DFT results

bare copper(111), reaction [C11H19O2]* + HfCp(NMe2)3 → NMe2* + [C11H19O2]Hf(C5H5)(NMe2)2* (HfCp(NMe2)3 = (cyclopentadienyl)tris(dimethylamido)hafnium) at a full inhibitor layer of 2,2,6,6-tetramethyl-3,5-heptanedione (enol) (bound by Hthd → C11H19O2* + ½ H2; 1.3 per nm²), 1.48 nm² surface unit cell
functional: rev-vdW-DF2//r2SCAN+rVV10
remark: not checked against measurements; from a constrained structure, not a true saddle; the top may be a constrained point on the way into the layer
saddle-point energy relative to the isolated reactants: 0.89 eV
transition-state energy relative to the adsorbed state: 1.67 eV

amorphous-phase TiO$_2$, reaction Ti-O + NH3 → Ti-NH2 + H-O of one molecule with one Ti-O bond, at a typical 1.92 Å bond making Ti–O–Ti angles of 97° and 155°, target Ti bonded to 6 O, leaving O to 3 Ti
functional: r2SCAN+rVV10
remark: barely checked against measurements; a learned potential made the glass; other bonds change too; probably about 0.2 eV too low, to judge by coupled cluster on molecules; the search is unsure in glasses with a metal; the attacked bond doesn't fully break
relative TS energy ΔE$_{TS}$ (w.r.t. the gas-phase reactant and guest-free glass): 2.06 eV
activation energy E$_a$ from the lowest-energy pre-reaction state at the bond: 0.52 eV

a-Al$_2$O$_3$ (7.2 OH/nm²), reaction [C6H5N]H* + AlMe2(OiPr) → [C6H5N]AlMe(OiPr)* + CH4 (AlMe2(OiPr) = isopropoxodimethylaluminium) at a full inhibitor layer of aniline (bound by aniline + OH* → C6H6N* + H2O; 4.5 per nm²), less one molecule per cell,, 1.11 nm² surface unit cell
functional: rev-vdW-DF2//r2SCAN+rVV10
remark: not checked against measurements; one patch of a glass that a learned potential made; the slab has a lower form
saddle-point energy relative to the isolated reactants: 0.12 eV
transition-state energy relative to the adsorbed state: 0.94 eV
ΔE$_r$ for forming the adsorbed products from the non-interacting reactants: -1.11 eV
reaction energy including product desorption, relative to the separated reactants: -1.18 eV

bare ruthenium(0001), reaction [C4H9S]* + AlMe2(OiPr) → Me* + [C4H9S]AlMe(OiPr) (AlMe2(OiPr) = isopropoxodimethylaluminium) at a full inhibitor layer of butanethiol (bound by BuSH → C4H9S* + ½ H2; 5.7 per nm²), 1.57 nm² surface unit cell
functional: r2SCAN+rVV10
remark: not checked against measurements; from a constrained structure, not a true saddle
saddle-point energy relative to the isolated reactants: 1.67 eV
transition-state energy relative to the adsorbed state: 2.13 eV